Relaxed structures from a DFT study of interstitial F at the C core of the 90° Shockley partial in SiC (F-43m)

They can include metastable forms and reference structures, such as a clean host or a free molecule. Learned potentials proposed many of the starting structures, and made any amorphous part.

The defect in the dipole's cell (C288FSi288, charge +3), relaxed in r2SCAN:
577
Lattice="15.0888 -15.1411 0.0158 16.9147 15.1411 -0.0209 0 0 12.3218" pbc="T T T"
C 19.139 -7.868 0.006
Si 15.609 -7.253 0.005
Si 20.907 -7.252 0.006
C 15.646 -5.361 0.007
C 20.929 -5.379 0.012
Si 22.701 -4.786 0.026
Si 6.603 -4.703 0.006
Si 17.433 -4.734 0.007
C 22.758 -2.898 0.024
C 27.846 -2.916 0.006
C 6.53 -2.805 0.003
C 12.19 -2.821 0.005
C 17.54 -2.843 0.008
Si 2.882 -2.202 0.005
Si 14.031 -2.2 0.008
Si 19.34 -2.223 0
C 2.636 -0.31 0.018
C 14.286 -0.313 0.013
Si 16.096 0.327 0.004
Si 6.045 0.375 0.024
C 16.275 2.212 0.006
C 11.061 2.344 -0.003
Si 18.078 2.846 0.001
Si 12.825 2.905 0.004
C 18.153 4.733 0.004
C 23.543 4.728 -0.01
C 12.863 4.765 0.011
Si 9.345 5.396 -0.007
Si 14.63 5.381 0.007
Si 19.95 5.354 0.003
C 9.34 7.247 0.005
C 14.637 7.256 0.01
C 19.968 7.252 0
Si 11.104 7.863 0.029
Si 16.402 7.889 0.001
Si 21.755 7.889 -0.001
C 16.367 9.776 -0.004
C 21.733 9.791 -0.009
Si 12.831 10.358 0.008
Si 18.131 10.408 -0.01
Si 24.527 -2.314 0.15
Si 10.933 0.507 0.115
C 11.078 9.73 0.06
C 25.105 -0.501 0.429
C 26.619 -0.488 1.247
Si 8.785 0.518 1.197
C 13.052 -12.935 1.533
Si 14.814 -12.293 1.542
C 14.739 -10.405 1.542
C 20.032 -10.366 1.533
Si 11.136 -9.797 1.539
Si 16.504 -9.768 1.545
C 11.133 -7.882 1.54
C 16.492 -7.883 1.545
C 21.777 -7.879 1.545
Si 12.931 -7.253 1.544
Si 18.261 -7.25 1.547
C 12.967 -5.35 1.547
C 18.294 -5.366 1.549
C 7.551 -5.3 1.542
Si 9.367 -4.67 1.509
Si 14.772 -4.731 1.548
C 20.161 -2.861 1.549
C 3.83 -2.815 1.55
C 9.406 -2.733 1.458
Si 26.961 -2.317 1.547
Si 11.325 -2.163 1.529
Si 16.696 -2.207 1.546
C 22.259 -0.366 1.517
C 16.946 -0.319 1.539
Si 18.776 0.313 1.514
Si 30.172 0.314 1.501
Si 23.984 0.4 1.471
C 3.263 2.23 1.529
C 13.64 2.224 1.545
C 18.963 2.197 1.536
C 24.366 2.213 1.536
C 8.447 2.32 1.474
Si 20.796 2.801 1.532
Si 26.281 2.756 1.505
Si 4.98 2.913 1.513
Si 15.425 2.856 1.545
Si 10.202 2.955 1.534
C 15.494 4.738 1.546
C 20.851 4.703 1.543
C 26.249 4.681 1.518
C 10.218 4.797 1.544
Si 6.696 5.408 1.513
Si 11.99 5.387 1.55
Si 17.275 5.371 1.543
C 17.292 7.259 1.541
C 22.668 7.254 1.541
Si 19.072 7.89 1.538
C 19.044 9.786 1.532
Si 15.465 10.397 1.535
Si 20.822 10.425 1.53
C 15.373 12.284 1.52
Si 17.114 12.929 1.518
C 16.898 14.822 1.509
Si 23.547 -7.288 1.557
Si 7.546 -7.234 1.551
C 23.54 -5.437 1.568
Si 20.069 -4.754 1.552
Si 25.284 -4.812 1.639
C 14.878 -2.836 1.552
Si 21.945 -2.277 1.555
Si 5.611 -2.158 1.563
C 5.338 -0.265 1.605
C 11.718 -0.294 1.589
Si 3.472 0.35 1.555
Si 13.492 0.342 1.56
Si 22.655 5.334 1.552
C 11.988 7.248 1.562
Si 13.75 7.877 1.55
C 13.715 9.753 1.551
C 25.235 -2.942 1.742
C 9.085 -0.278 2.931
F 24.711 0.098 2.889
Si 8.59 -2.122 3.032
C 29.269 -0.336 3.003
Si 21.38 0.264 3.027
Si 27.377 0.258 2.951
C 27.222 2.157 3.037
Si 29.025 2.816 3.044
Si 7.58 2.959 3.022
C 7.58 4.803 3.049
C 15.717 -12.926 3.08
Si 17.461 -12.28 3.086
C 12.046 -10.426 3.078
C 17.395 -10.402 3.084
Si 13.831 -9.784 3.081
Si 19.146 -9.759 3.082
C 8.442 -7.887 3.087
C 13.821 -7.888 3.083
C 19.129 -7.89 3.086
Si 15.605 -7.258 3.085
Si 20.891 -7.278 3.087
Si 10.237 -7.236 3.079
C 15.643 -5.367 3.087
C 20.896 -5.421 3.096
C 10.256 -5.304 3.07
Si 22.661 -4.861 3.102
Si 6.653 -4.651 3.088
Si 12.08 -4.709 3.086
Si 17.428 -4.739 3.088
C 22.644 -3.027 3.109
C 27.842 -2.895 3.099
C 12.159 -2.804 3.096
C 17.532 -2.849 3.086
C 6.65 -2.675 3.087
Si 2.872 -2.203 3.082
Si 14.02 -2.196 3.092
Si 19.321 -2.233 3.084
C 2.637 -0.309 3.081
C 14.282 -0.309 3.108
C 19.586 -0.342 3.078
Si 0.824 0.326 3.063
Si 16.102 0.327 3.087
Si 10.867 0.362 3.104
C 21.67 2.137 3.112
C 11.013 2.242 3.067
C 16.28 2.212 3.082
C 5.829 2.345 3.064
Si 18.084 2.844 3.077
Si 12.792 2.864 3.082
C 12.845 4.739 3.088
C 18.158 4.734 3.079
C 23.549 4.674 3.112
Si 25.355 5.326 3.072
Si 9.344 5.406 3.079
Si 14.62 5.368 3.085
Si 19.956 5.358 3.08
C 14.63 7.246 3.087
C 9.338 7.255 3.088
C 19.978 7.262 3.076
Si 11.108 7.853 3.105
Si 16.398 7.884 3.08
Si 21.771 7.901 3.078
C 11.088 9.708 3.133
C 16.363 9.771 3.074
C 21.764 9.827 3.069
Si 12.828 10.363 3.095
Si 18.127 10.405 3.069
C 18.032 12.296 3.058
Si 14.465 12.918 3.051
Si 5.99 0.506 3.18
Si 23.536 2.755 3.15
Si 24.316 -2.392 3.357
Si 8.132 0.524 4.286
C 23.614 -0.761 4.424
C 13.035 -12.941 4.607
Si 14.805 -12.299 4.617
C 14.732 -10.412 4.622
C 20.031 -10.366 4.63
Si 11.146 -9.788 4.62
Si 16.499 -9.775 4.624
C 11.137 -7.879 4.618
C 16.484 -7.891 4.626
C 21.777 -7.882 4.628
Si 12.932 -7.253 4.622
Si 18.252 -7.262 4.627
Si 23.546 -7.288 4.645
Si 7.544 -7.24 4.629
C 12.968 -5.353 4.622
C 18.275 -5.385 4.631
C 7.55 -5.306 4.628
Si 20.043 -4.79 4.636
Si 9.364 -4.675 4.623
Si 14.771 -4.734 4.626
C 20.092 -2.915 4.642
C 3.817 -2.829 4.617
C 14.878 -2.841 4.627
C 9.401 -2.737 4.625
Si 21.845 -2.406 4.64
Si 26.964 -2.282 4.64
Si 5.588 -2.164 4.622
Si 16.691 -2.208 4.627
C 22.226 -0.533 4.576
C 26.701 -0.397 4.562
C 16.931 -0.32 4.623
Si 3.427 0.348 4.63
Si 13.444 0.345 4.648
Si 18.736 0.318 4.615
Si 30.155 0.309 4.556
C 3.259 2.231 4.614
C 13.632 2.223 4.625
C 18.944 2.203 4.621
C 8.438 2.322 4.56
Si 20.767 2.822 4.629
Si 26.333 2.793 4.616
Si 4.979 2.915 4.621
Si 10.197 2.915 4.601
Si 15.423 2.852 4.621
C 15.491 4.736 4.624
C 20.838 4.717 4.622
C 26.272 4.699 4.609
C 10.215 4.772 4.614
Si 22.647 5.337 4.636
Si 6.697 5.404 4.6
Si 11.985 5.377 4.629
Si 17.274 5.367 4.62
C 11.987 7.239 4.641
C 17.29 7.256 4.619
C 22.664 7.254 4.62
Si 13.749 7.87 4.628
Si 19.07 7.886 4.615
C 13.717 9.744 4.627
C 19.041 9.781 4.608
Si 15.466 10.395 4.612
Si 20.818 10.417 4.607
C 15.374 12.285 4.595
Si 17.114 12.929 4.594
C 16.896 14.823 4.572
C 23.543 -5.434 4.655
Si 25.307 -4.849 4.7
Si 11.293 -2.164 4.652
C 5.207 -0.288 4.67
C 11.573 -0.274 4.692
C 24.537 2.109 4.728
C 25.291 -3.004 4.778
Si 25.003 0.259 5.142
C 7.827 -0.289 6
Si 8.325 -2.156 6.105
C 19.584 -0.338 6.137
C 29.377 -0.345 6.114
Si 27.587 0.246 6.081
Si 0.818 0.325 6.147
Si 21.41 0.288 6.138
C 27.264 2.144 6.148
C 5.874 2.257 6.146
Si 29.043 2.826 6.141
Si 7.584 2.944 6.111
C 7.579 4.791 6.135
C 21.733 9.789 6.15
Si 18.131 10.407 6.148
C 18.039 12.299 6.137
Si 14.481 12.901 6.139
C 15.713 -12.927 6.158
Si 17.458 -12.28 6.166
C 12.051 -10.419 6.162
C 17.395 -10.398 6.165
Si 13.834 -9.78 6.164
Si 19.145 -9.743 6.164
C 8.441 -7.887 6.169
C 13.82 -7.885 6.165
C 19.136 -7.873 6.167
Si 15.603 -7.257 6.167
Si 20.904 -7.26 6.17
Si 10.239 -7.247 6.159
C 15.638 -5.366 6.169
C 20.924 -5.388 6.177
C 10.27 -5.331 6.15
Si 22.701 -4.805 6.2
Si 6.602 -4.705 6.166
Si 12.088 -4.722 6.163
Si 17.422 -4.739 6.172
C 22.744 -2.917 6.201
C 27.855 -2.923 6.172
C 6.53 -2.807 6.163
C 12.187 -2.824 6.165
C 17.52 -2.848 6.173
Si 2.882 -2.202 6.163
Si 14.027 -2.203 6.168
Si 19.309 -2.227 6.178
C 2.639 -0.31 6.175
C 14.28 -0.315 6.17
Si 16.088 0.325 6.16
Si 6.045 0.374 6.186
C 16.272 2.21 6.163
C 21.664 2.165 6.153
C 11.06 2.342 6.157
Si 18.074 2.846 6.161
Si 23.526 2.757 6.217
Si 12.825 2.904 6.163
C 18.151 4.733 6.162
C 23.543 4.678 6.176
C 12.863 4.764 6.169
Si 25.349 5.325 6.154
Si 9.345 5.39 6.154
Si 14.63 5.38 6.166
Si 19.947 5.357 6.162
C 9.341 7.24 6.165
C 14.636 7.255 6.167
C 19.966 7.253 6.158
Si 11.108 7.846 6.189
Si 16.402 7.888 6.159
Si 21.755 7.885 6.158
C 11.088 9.705 6.22
C 16.367 9.775 6.153
Si 12.835 10.349 6.17
Si 10.934 0.506 6.273
Si 24.535 -2.333 6.36
C 25.127 -0.491 6.88
Si 8.784 0.517 7.36
C 26.638 -0.503 7.504
C 9.405 -2.734 7.618
C 8.447 2.319 7.635
C 13.06 -12.937 7.691
Si 14.818 -12.293 7.7
C 14.74 -10.406 7.703
C 20.032 -10.367 7.694
Si 11.132 -9.805 7.703
Si 16.505 -9.769 7.705
C 11.129 -7.888 7.702
C 16.49 -7.885 7.706
C 21.777 -7.883 7.706
Si 12.928 -7.257 7.706
Si 18.259 -7.252 7.708
Si 23.549 -7.297 7.72
Si 7.544 -7.236 7.71
C 23.547 -5.451 7.732
C 12.963 -5.353 7.709
C 18.289 -5.371 7.71
C 7.55 -5.3 7.702
Si 20.062 -4.758 7.716
Si 9.366 -4.672 7.67
Si 14.767 -4.733 7.711
C 20.141 -2.872 7.712
C 3.829 -2.815 7.709
C 14.869 -2.838 7.715
Si 21.915 -2.279 7.729
Si 26.988 -2.342 7.727
Si 5.611 -2.158 7.723
Si 11.324 -2.164 7.69
Si 16.683 -2.207 7.712
C 22.161 -0.386 7.667
C 11.717 -0.295 7.749
C 16.915 -0.319 7.702
Si 3.473 0.349 7.715
Si 13.492 0.341 7.72
Si 18.729 0.316 7.687
Si 30.195 0.313 7.656
C 3.263 2.23 7.689
C 13.639 2.223 7.706
C 18.947 2.202 7.699
Si 26.273 2.728 7.697
Si 20.778 2.819 7.707
Si 4.98 2.911 7.674
Si 15.424 2.855 7.706
Si 10.202 2.952 7.695
C 15.492 4.737 7.706
C 20.84 4.717 7.703
C 26.243 4.665 7.687
C 10.218 4.794 7.705
Si 22.649 5.334 7.715
Si 6.696 5.405 7.675
Si 11.991 5.382 7.712
Si 17.273 5.371 7.703
C 11.991 7.239 7.724
C 17.29 7.26 7.701
C 22.665 7.255 7.699
Si 13.752 7.871 7.711
Si 19.07 7.891 7.697
C 13.721 9.745 7.712
C 19.043 9.787 7.691
Si 15.47 10.392 7.696
Si 20.821 10.427 7.688
C 15.383 12.278 7.679
Si 17.121 12.927 7.677
C 16.912 14.82 7.665
Si 25.299 -4.848 7.797
C 5.338 -0.265 7.766
C 24.374 2.111 7.8
C 25.276 -3.004 7.894
Si 23.909 0.239 8.056
C 9.088 -0.279 9.092
Si 27.458 0.268 9.097
C 15.721 -12.926 9.24
Si 17.464 -12.279 9.246
C 12.055 -10.419 9.239
C 17.397 -10.4 9.245
Si 13.837 -9.779 9.242
Si 19.148 -9.756 9.243
C 8.442 -7.881 9.247
C 13.824 -7.885 9.244
C 19.133 -7.887 9.247
Si 15.607 -7.256 9.246
Si 20.895 -7.273 9.247
Si 10.237 -7.233 9.239
C 15.644 -5.365 9.248
C 10.256 -5.302 9.231
Si 12.079 -4.708 9.247
Si 17.429 -4.737 9.25
Si 6.653 -4.647 9.247
C 17.529 -2.847 9.249
C 6.65 -2.672 9.248
Si 2.873 -2.203 9.243
Si 19.319 -2.224 9.25
Si 8.591 -2.121 9.193
C 2.64 -0.309 9.242
C 19.54 -0.335 9.232
C 29.318 -0.338 9.157
Si 0.831 0.326 9.223
Si 21.335 0.273 9.199
C 11.014 2.242 9.229
C 16.275 2.213 9.246
C 27.258 2.166 9.201
C 5.828 2.345 9.226
Si 18.077 2.847 9.242
Si 29.044 2.825 9.205
Si 12.792 2.863 9.245
Si 7.58 2.958 9.184
C 18.154 4.738 9.242
C 7.58 4.802 9.211
Si 25.352 5.333 9.232
Si 9.344 5.404 9.241
Si 14.62 5.366 9.248
Si 19.95 5.365 9.241
C 19.975 7.269 9.237
Si 16.398 7.883 9.242
Si 21.768 7.91 9.234
C 16.364 9.77 9.237
C 21.763 9.833 9.228
Si 18.128 10.404 9.231
C 18.034 12.296 9.22
Si 14.483 12.913 9.212
C 20.904 -5.416 9.253
Si 22.67 -4.848 9.261
C 22.677 -3.02 9.257
C 27.867 -2.915 9.265
C 12.158 -2.804 9.258
Si 14.017 -2.196 9.256
C 14.276 -0.309 9.274
Si 16.094 0.328 9.256
Si 10.868 0.361 9.266
Si 5.991 0.506 9.344
C 21.653 2.161 9.258
Si 23.531 2.775 9.321
C 12.846 4.738 9.251
C 23.542 4.694 9.272
C 14.631 7.244 9.25
C 9.341 7.252 9.251
Si 11.112 7.846 9.27
C 11.098 9.695 9.299
Si 12.838 10.351 9.259
Si 24.36 -2.352 9.43
C 23.841 -0.514 9.873
Si 8.13 0.523 10.445
C 22.313 -0.499 10.58
C 26.782 -0.377 10.653
Si 30.175 0.312 10.718
C 8.438 2.323 10.721
C 16.908 14.823 10.735
C 13.048 -12.937 10.768
Si 14.813 -12.295 10.778
C 14.738 -10.407 10.783
C 20.032 -10.363 10.791
Si 11.155 -9.775 10.779
Si 16.504 -9.77 10.785
C 11.142 -7.869 10.778
C 16.49 -7.885 10.787
C 21.78 -7.878 10.788
Si 18.258 -7.253 10.786
Si 23.549 -7.28 10.805
Si 7.543 -7.23 10.787
Si 12.937 -7.247 10.783
C 18.288 -5.375 10.79
C 23.548 -5.426 10.812
C 7.55 -5.299 10.788
C 12.971 -5.349 10.783
Si 20.06 -4.767 10.79
Si 25.306 -4.825 10.848
Si 9.365 -4.671 10.784
Si 14.775 -4.73 10.787
C 20.136 -2.891 10.79
C 3.816 -2.828 10.779
C 14.881 -2.838 10.79
C 9.401 -2.735 10.787
Si 21.906 -2.329 10.777
Si 26.974 -2.273 10.782
Si 5.587 -2.162 10.784
Si 11.293 -2.163 10.815
Si 16.695 -2.205 10.79
C 5.204 -0.287 10.833
C 16.932 -0.318 10.793
Si 3.426 0.347 10.793
Si 13.443 0.346 10.814
Si 18.741 0.319 10.777
C 3.259 2.232 10.776
C 13.632 2.224 10.789
C 18.942 2.207 10.783
Si 20.766 2.828 10.777
Si 26.352 2.822 10.766
Si 4.979 2.916 10.782
Si 10.197 2.916 10.763
Si 15.422 2.853 10.786
C 15.492 4.736 10.788
C 20.836 4.726 10.782
C 26.284 4.722 10.765
C 10.215 4.772 10.777
Si 6.698 5.407 10.761
Si 11.985 5.378 10.794
Si 17.274 5.368 10.784
Si 22.639 5.367 10.784
C 11.987 7.241 10.809
C 17.29 7.257 10.782
C 22.66 7.275 10.776
Si 13.751 7.868 10.793
Si 19.071 7.887 10.779
C 13.721 9.739 10.794
C 19.041 9.782 10.772
Si 15.468 10.395 10.777
Si 20.818 10.419 10.769
C 15.378 12.285 10.761
Si 17.119 12.93 10.758
C 25.287 -2.975 10.898
C 11.573 -0.273 10.856
C 24.566 2.159 10.853
Si 25.042 0.269 11.007
C 7.827 -0.288 12.159
Si 21.518 0.268 12.213
Si 27.593 0.272 12.199
C 15.713 -12.926 12.323
Si 17.458 -12.278 12.328
C 12.059 -10.41 12.321
C 17.397 -10.396 12.327
Si 13.839 -9.774 12.324
Si 19.147 -9.739 12.325
C 8.445 -7.872 12.327
C 13.825 -7.88 12.325
Si 10.244 -7.238 12.319
C 10.273 -5.325 12.311
Si 12.091 -4.718 12.324
Si 8.325 -2.154 12.266
C 19.648 -0.337 12.281
C 29.38 -0.337 12.268
Si 0.815 0.326 12.314
C 21.691 2.167 12.29
C 27.277 2.167 12.294
C 5.874 2.259 12.307
Si 23.535 2.835 12.306
Si 29.052 2.836 12.297
Si 7.584 2.946 12.272
C 7.579 4.794 12.296
Si 25.357 5.349 12.304
C 18.038 12.3 12.303
Si 14.475 12.909 12.299
